{"compound": "ordered ZnS0.25Se0.75", "space_group": "No. 8", "system": "-1% biaxial strain in the (001) plane", "method": "PET-OMAD-S (machine-learned potential)", "strain energy Es [meV atom⁻¹]": 1.322, "mean in-plane stress σ∥ (positive = tensile) [GPa]": -0.999}
{"compound": "Ga2Al2B3P7", "space_group": "I-4m2", "method": "r2SCAN0+SOC", "calculated smallest direct gap [eV]": 2.283}
{"compound": "GaAl3N3P", "space_group": "Cm", "method": "M11-L", "calculated band gap [eV]": 0.33}
{"compound": "V6CrMo3", "space_group": "Amm2", "method": "MS2", "N(E) within ~0.4 eV of EF [states/eV per atom]": 1.104}
{"compound": "CaSn2Sb", "space_group": "P4/mmm", "system": "-4.5% biaxial strain in the (001) plane", "method": "hybrid DFT (HSE06)", "calculated band gap [eV]": 0.00}
{"compound": "zirconium disulfide (ZrS2)", "space_group": "No. 12", "method": "RS-DDH", "calculated band gap [eV]": 1.63, "measured": "ZrS2 (phase not stated): band gap = 1.68 eV (single crystal, 298 K, indirect, E perpendicular to c, optical transmission)"}
{"compound": "Mg4CdZnO6", "space_group": "P-3m1", "system": "-0.8% uniaxial strain along [0001]", "method": "PET-OMat-S (machine-learned potential)", "isotropic average of the lattice thermal conductivity tensor at 300 K [W/(m·K)]": 7.254, "300 K lattice thermal conductivity (LTC) transverse to the c axis [W/(m·K)]": 7.927, "c-axis lattice thermal conductivity at 300 K [W/(m·K)]": 5.909, "mean phonon thermal conductivity κph at 300 K, excluding phonon-isotope scattering [W/(m·K)]": 7.424}
{"compound": "Mg3Cu6AlGa2", "space_group": "C2/m", "method": "DFT (r2SCAN)", "calculated band gap [eV]": 0.00}